DFT results

DFT-PBEsol predicts that the point defect Cl(Se) in TiAg3NaSe4 [P-43m] (1 out of 16) has a total spin moment per cell of 0.926 Bohr magnetons and a largest on-site spin moment of 0.595 Bohr magnetons.

DFT-PBEsol predicts that the (11-20) PtMgO3 surface [R3c] (7.7 Å thick film) has a work function φ of 6.1 eV.